Computed values

Crystal & Symmetry & System & Theory & Remark & Result \\
\hline
Ir2AgAuSn8 & I4/mmm, No. 139 & +6.75% [001]/[100] shear strain & HSE06 & - & calculated Eg 0.0 eV \\
Cd2BeS2Te & I-4m2, No. 119 & - & r2SCAN & - & heat of formation -0.7 eV/atom \\
CsIn4I5 & I4/m, No. 87 & - & PET-OMAD-S (machine-learned potential) & - & heat of formation -0.7 eV/atom \\
Bi3AsSe6 & R3m, No. 160 & - & r²SCAN+D3(BJ) & - & atomic volume 27 Å³/atom \\
NiAs-type ScTe & - & under uniaxial strain of +1.5% in the [11-20] direction & r2SCAN & without LO-TO splitting & highest-frequency Γ mode without LO–TO splitting 210 cm^-1 \\
InVO4 & Cmcm & - & PBEsol+DMFT & - & highest long-lived on-site d-electron moment in the paramagnetic (PM) phase 0.031 μ_B; highest instantaneous on-site magnetic moment of the d electrons 1.476 μ_B \\
Cd3Al3Sb3SO2 & Cm, No. 8 & - & PBEsol & - & calculated Eg 0.0 eV \\
Cs2TeN2 & R-3m & - & HSE06 & - & calculated Eg 2.3 eV \\